DFT results

Calculations on Cu2PdH2 [I4/mmm, no. 139] with r²SCAN yield a density of electronic states g(E) within roughly 0.2 eV on either side of the Fermi level of 0.215 states/eV per atom.

With GGA-PBE, we obtain for hcp zinc metal (at 12 GPa) a density of electronic states g(E) within roughly 0.2 eV on either side of the Fermi level of 0.193 states/eV per atom.